1. Mn2Rh3Ge (space group P-3m1), neutral antisite rhodium on the germanium sublattice, 36-atom cell, from the pure elements: mBEEF (remark: doubtful: it includes the strain energy of another functional's geometry) defect formation energy 2.82 eV
2. MnAgZn (space group P4/nmm), (110) surface, 3.9 Å film: r²SCAN+rVV10 density of states within about 0.2 eV of the Fermi level 0.824 states/eV per atom
3. NaGaGeO4 (space group I-4), neutral germanium vacancy, 35-atom cell, from the pure elements: r²SCAN+D3(BJ) defect formation energy 11.67 eV
4. Mg2RuPt9 (space group P4/mmm), silver dopant on a platinum site (site 3 of 4), 1 in 18: optB86b-vdW density of states within about 0.4 eV of the Fermi level 0.950 states/eV per atom